Calculated properties

Crystal, Symmetry, Case, Functional, Result
Cs3Ru2Cl9, P63/mmc, -, r2SCAN+rVV10, formation energy -1.57 eV atom⁻¹
AuTeCl, P21/c, -, r2SCAN+rVV10, net spin moment 0.00 μ_B/atom
NaNiSn, P4/nmm, -, r²SCAN, calculated E_g 0.00 eV
ZrPdAuZn, F-43m, -, GGA-PBE, V/N 17.4 Å^3/atom
YRh2Al2, P4/nmm, -, r²SCAN, net spin moment 0.00 μ_B/atom
BiIn2Te2, R-3m, -, HSE06, calculated E_g 0.00 eV
RbLi2ScSb2, P-3m1, -, HSE06, calculated E_g 0.98 eV
Cu9O8, Cmmm, -, r²SCAN, V/N 10.9 Å^3/atom
CoNi11In6, Cm, -, GGA-PBEsol, net spin moment 0.00 μ_B/atom
Ca2BN5, R-3m, -, GGA-PBE, net spin moment 0.00 μ_B/atom
LiNiOsO4, Imma, -, r2SCAN+U, formation energy -1.44 eV atom⁻¹
Cs4Pt2O, C2/m, -, r2SCAN+rVV10, net spin moment 0.00 μ_B/atom
Sr2CaRuO6, P21/c, -, r²SCAN, current spin polarization P (maximized over direction) 0.0 %; maximum altermagnetic splitting ΔE_max 0.00 eV; average altermagnetic spin splitting 0.000 eV; energy of the lowest non-altermagnetic order relative to the lowest altermagnetic order -31.9 meV per magnetic atom
cubic antiperovskite Mg3PN, -, -, AFQMC on cohesion (against r2SCAN+rVV10), auxiliary-field quantum Monte Carlo correction to the cohesive energy -0.15 eV atom⁻¹
BiAsO3, P-1, -, r²SCAN, crystal density 7.13 g/cm³; formation energy with respect to competing phases 30 meV per atom; E_coh 4.05 eV atom⁻¹
Cs2KScCl6, P21/c, without spin polarization, r2SCAN+rVV10, V/N 31.5 Å^3/atom
AgFe2GaTe4, I-42m, -, r2SCAN+rVV10, net spin moment 0.00 μ_B/atom
Tc2Si, I4/mmm, -, r²SCAN, crystal density 9.41 g/cm³; formation energy with respect to competing phases -59 meV per atom; E_coh 6.16 eV atom⁻¹; D(E_F) 0.46 per eV per atom
β-KBH4, -, -, HSE06, calculated E_g 7.40 eV
YbPdAl2, Cmcm, without spin polarization, r²SCAN, formation energy -0.76 eV atom⁻¹
K2CuBi, Cmcm, -, r2SCAN+rVV10, V/N 33.1 Å^3/atom
Hg2FeWO6, P-1, -, r2SCAN+U, V/N 14.1 Å^3/atom
BaAl2S4, I-4, -, HSE06, net spin moment 0.00 μ_B/atom
TaRe3, P63/mmc, without spin polarization, r²SCAN, calculated E_g 0.00 eV
ZnFeO2, Fdd2, -, r2SCAN+U+rVV10, crystal density 5.32 g/cm³; formation energy with respect to competing phases 60 meV per atom
LiAl(CO3)2, R-3, -, HSE06, net spin moment 0.00 μ_B/atom
GdAlB4, Cmmm, -, r²SCAN, rigidity modulus 158.9 GPa; tensile modulus 368 GPa
AuMo2S4Br, Pmc21, -, r2SCAN+rVV10, bulk modulus B 40 GPa
La2AgInSe3S2, Cmc21, -, r2SCAN+rVV10, rigidity modulus 21 GPa; tensile modulus 58 GPa
B2 MnNi, Pm-3m, transition: Curie, "r2SCAN linear response, Monte Carlo", linear-response Curie temperature T_C 1025 K
CsAg3S2, C2/m, -, DD-RSH-CAM with spin-orbit coupling, calculated E_g^dir − E_g (DD-RSH-CAM) 0.00 eV
LiLa2MnO6, R-3, -, r2SCAN+U, V/N 11.4 Å^3/atom